Computed values

amorphous InGaZnO4 (cooled at 3 K/ps), O atom (of a hydroxyl; neighbours In at 2.18 Å (which has 5 O), In at 2.26 Å (4 O); H at 0.975 Å; 0.98 Å from the defect) at interstitial H (charge -1; as a hydroxyl; nearest metals Ga at 2.4 Å, In at 2.5 Å, Zn at 2.6 Å, In at 2.6 Å and Ga at 3.5 Å) / DFT-r2SCAN (remark: such values missed their lab check; a learned potential made the glass; metals trap two of the electrons, and in HSE06 such forms are almost never as stable as charge +1; includes a lasting rearrangement of the glass) / quadrupole coupling C_Q of ¹⁷O: -5.68 MHz / field-gradient asymmetry η: 0.78